Calculated properties

compound; space group; case; functional; remark; result; measured
ordered In0.25Al0.75As; P3m1, No. 156; keeping the InAl3P4 lattice; PBEsol; -; theoretical band-gap energy 1.00 eV; -
Ca2ZnO2ClBr; I4mm, No. 107; -; GAM; -; "elastic stiffness constant C13 15.31 GPa; elastic stiffness constant C33 17.77 GPa; elastic stiffness constant C44 11.95 GPa; Hill-averaged Poisson ratio 0.250; polycrystalline longitudinal sound velocity 4.166 km/s; shear sound speed (polycrystalline) 2.405 km/s"; -
VRhCo4; F-43m, No. 216; -; PBEsol+SOC; doubtful; "DOS within ~0.2 eV of EF 1.558 states/eV per atom; largest single-site spin moment (m_max) 1.525 Bohr magnetons; highest atom-resolved orbital moment mL in absolute value 0.074 Bohr magnetons"; -
NiZnSi; Pmmm, No. 47; -; SevenNet-0 (machine-learned potential); -; wavenumber of the lowest-lying optical phonon at the Brillouin zone centre (negative if imaginary) 24.26 1/cm; -
Rb2ZrF6; Fm-3m; -; AM05; -; theoretical band-gap energy 7.21 eV; -
HfNb2Mo3; Amm2, No. 38; -; r2SCAN+SOC; -; DOS within ~0.2 eV of EF 0.867 states/eV per atom; -
SnHfO3; R3m, No. 160; -; r2SCAN; -; "ρ 8.062 g/cc; mean nearest-neighbour distance 2.057 Å; a 5.847 Å; unit-cell parameter c 7.204 Å; mean Sn-site bond distance (CN = 3) 2.228 Å"; -
IrPdCuGa; F-43m, No. 216; -; SOGGA; -; V/N 13.2 Å^3/atom; -
KSr2AsO; P4/mmm, No. 123; -; HSE06; -; enthalpy of formation -1.54 eV atom⁻¹; -
Na2AcBiSe4; P2/m, No. 10; -; PBEsol; -; low-frequency dielectric constant 32.2; -
MnSn2; I4/mcm, No. 140; -; r2SCAN; doubtful: the k-mesh, or the interpolation on it, may be too coarse; "unit-cell parameter c 5.497 Å; ρ 7.720 g/cc; mean nearest-neighbour distance 2.833 Å; mean Mn–neighbor distance (10 nearest neighbors) 2.850 Å"; a = 6.66, c = 5.44 Å (CuAl2 type, X-ray diffraction)
GaSe; Fm-3m, No. 225; -; PET-OMat-S (machine-learned potential); doubtful: it includes the strain energy of another functional's geometry; enthalpy of formation -0.35 eV atom⁻¹; GaSe (phase not stated): formation enthalpy = -145 kJ/mol, or -0.7514 eV/atom (single crystal, 298.15 K, combustion and synthesis calorimetry)
ordered BaS0.2Se0.8; Immm, No. 71; -; LDA; doubtful; conduction-band effective mass 0.37 m_0; -
Zr2Co2FeNi; C2/m, No. 12; keeping the Zr2Co2NiPd lattice; LDA; -; magnetic moment per atom 0.39 Bohr magnetons per atom; -
LaGaSe2; P21, No. 4; -; HSE06; -; "a 4.144 Å; b-axis length 6.906 Å; unit-cell parameter c 7.276 Å; ρ 6.075 g/cc; mean nearest-neighbour distance 2.688 Å; angle β between the conventional lattice vectors a and c 105.8 deg"; -
ScZr3C; Pm-3m, No. 221; keeping the ScZr3O lattice; HSE06; without LO-TO splitting; highest optical phonon frequency at Γ 566 1/cm; -
ordered AlAs0.25Sb0.75; P-4m2, No. 115; -; PET-OMAD-S (machine-learned potential); -; "Voigt–Reuss–Hill shear modulus 29.39 GPa; Hill Young's modulus EH 74.75 GPa; elastic stiffness constant C11 99.43 GPa; elastic stiffness constant C12 23.13 GPa; elastic stiffness constant C13 41.67 GPa; elastic stiffness constant C33 79.34 GPa"; -
Mn2FeB2; Cmmm, No. 65; -; PBEsol; -; "DOS within ~0.2 eV of EF 0.800 states/eV per atom; spin polarization near EF 24.34 %; Voigt–Reuss–Hill shear modulus 156.3 GPa; Hill Young's modulus EH 387.3 GPa; largest single-site spin moment (m_max) 2.219 Bohr magnetons; Hill-averaged Poisson ratio 0.239"; -
TiN; -; (111) plane strained biaxially by -1.2%; PBEsol; -; "DOS within ~0.2 eV of EF 0.393 states/eV per atom; ⟨vF⟩ 7.384 10⁵ m/s; direction-averaged Drude plasma frequency 8.034 eV; intraband plasma frequency ωp (E ∥ ab) 8.087 eV; intraband plasma frequency ωp (E ∥ c) 7.927 eV; direction-averaged resistivity scaling figure of merit (ρ0λ) 5.863 10⁻¹⁶ Ω m²"; unstrained TiN (Fm-3m): plasma energy = 7 eV
ordered Mg0.2Hg0.4Cd0.4S; Imm2, No. 44; -; PET-OMAD-S (machine-learned potential); -; "Voigt–Reuss–Hill shear modulus 15.74 GPa; Hill Young's modulus EH 43.33 GPa; Hill-averaged Poisson ratio 0.376; polycrystalline longitudinal sound velocity 3.799 km/s; shear sound speed (polycrystalline) 1.692 km/s; Debye temperature from elastic wave velocities 195.8 K"; -
ordered SnPtS3.5Te0.5; Cm, No. 8; shear strain of +3.6% between the [001] and [010] directions; HSE06; -; "mean nearest-neighbour distance 2.432 Å; minimum first-shell distance around Pt 2.362 Å; maximum first-shell Pt–neighbour separation r_max 2.639 Å"; -
SrCuCl4; I4/mcm, No. 140; -; LDA; "not the ground state; doubtful"; V/N 22.7 Å^3/atom; -
Be3MgS2Se2; R3m, No. 160; -; SevenNet-l3i5 (machine-learned potential); -; K0 76 GPa; -
MoSi; P4/nmm; -; HISS; without LO-TO splitting; highest optical phonon frequency at Γ 415 1/cm; -